bare monoclinic HfO2(001), ordered monolayer of the phosphonic acid C18H39O3P (R-PO(OH)2 → RPO3H* + H*, R = octadecyl, H* on a surface anion), 2.53 molecules per nm², 2 per cell by rev-vdW-DF2 (remark: this kind of calculation missed its lab check; protons moved, so the layer isn't quite the equation's product; includes a rearrangement of the surface) → monolayer thickness (from the uncoated surface's top atom to the molecules', not counting H) 12.2 Å
rock salt Ga0.75Sc0.25N with Y on 16.7% of the cation sites, stress-free, one quasi-random Ga28Sc12Y8N48 cell by r2SCAN (remark: the same calculation in r2SCAN+rVV10 missed its lab check) → energy relative to the wurtzite phase 330.2 meV per formula unit
zincblende indium phosphide (F4̄3m), point defect Hᵢ, most stable geometry for each charge state by HSE06 (remark: a charge isn't stable at this strain) → change in formation energy at a hydrostatic volume change of +1.5% (charge -1, Fermi level at the valence band top) -7 meV, change in formation energy at +2% biaxial strain in the (001) plane in the most favourable orientation (charge -1, Fermi level at the valence band top) -130 meV, change in formation energy at +1% strain under uniaxial stress along [110] in the most favourable orientation (charge -1, Fermi level at the valence band top) -41 meV
amorphous InGaZnO₄ (a-InGaZnO₄), O atom (of a hydroxyl; neighbours In at 2.13 Å (which has 5 O), In at 2.17 Å (6 O); H at 0.985 Å; 0.98 Å from the defect) at an O vacancy holding two H (charge 0; as one H on metal and a hydroxyl; the missing O was bonded to 3 In; nearest metals In at 2.0 Å, In at 2.1 Å, In at 2.3 Å, Zn at 3.0 Å and Zn at 3.2 Å) by LAK on r²SCAN geometries (remark: such values missed their lab check; a learned potential made the glass; it may ionize in a larger cell; includes a lasting rearrangement of the glass; the sign means little, as η is near 1) → quadrupole coupling C_Q of ¹⁷O -4.52 MHz, field-gradient asymmetry η 0.82